ordered W0.75Mo0.25Te2 (P-6m2); rVV10; lowest optical phonon at the zone centre (negative if imaginary): 14.57 cm⁻¹
MgZrPtAg (F-43m); mBEEF; density of states within about 0.2 eV of the Fermi level: 0.618 states/eV per atom; mean Fermi velocity: 4.691 10⁵ m/s
ordered Sc0.5Al0.5N (Pmn21); r2SCAN meta-GGA; density: 3.376 g/cm³; mean distance to the nearest neighbour: 1.944 Å; lattice constant a: 3.253 Å; lattice constant b: 6.716 Å; lattice constant c: 4.501 Å; mean distance from the Al site to its 4 nearest neighbours: 1.918 Å
Au6Sb3Te2Se (Cm); PET-OMAD-S (machine-learned potential); formation energy: 0.0 eV/atom